With HSE06, we obtain for K2Cu2VTe4 (#21) a theoretical bandgap energy of 0.0 eV.